Computed values

SnCd2SiAs4 (#82) / DFT (PBEsol) / GH: 27.83 GPa / Young's modulus (Voigt–Reuss–Hill average): 72.49 GPa / C11: 87.67 GPa / C12: 48.02 GPa / C13: 49.62 GPa / C33: 80.78 GPa
Li4SSe (P4/mmm) / PET-OMat-S+D3(BJ) (machine-learned potential) / GH: 30.85 GPa / Young's modulus (Voigt–Reuss–Hill average): 74.57 GPa / C11: 85.64 GPa / C12: 19.48 GPa / C13: 23.55 GPa / C33: 79.24 GPa